{"formula": "3C-GaP", "case": "zinc on the gallium site, charge -1, atom: Ga with 4 P at 2.34 to 2.37 Å, 3.8 Å from the defect", "xc": "DFT (r2SCAN)", "ground-state partial charge on gallium from Bader analysis [e]": 0.80, "change in Ga Bader charge relative to the perfect crystal [e]": 0.00}